We ran r²SCAN on rhombohedral B1 Cl1 N2 Sr2 (R-3m) and found that its electron effective mass m* is 0.43 m_e.
When trigonal As2 Ga3 In3 Sb4 (P3m1) is calculated with PET-MAD-S 1.6+D3(BJ) (machine-learned potential), the average volume per atom is 29 Å^3/atom.
We ran PBEsol+DMFT on orthorhombic Ru1 Ta5 (Cmmm) and found that its largest screened d-shell local moment in the paramagnetic phase is 0.002 μ_B, its max. instantaneous d moment is 1.514 μ_B and its quasiparticle mass enhancement factor m*/m_b is 1.013.
When rhombohedral Cr1 Hf2 Mn3 (R-3m) (under uniaxial strain of +0.75% in the [1-100] direction) is calculated with r²SCAN (remark: doubtful), the mean lateral strain ε_lat is -0.083 %.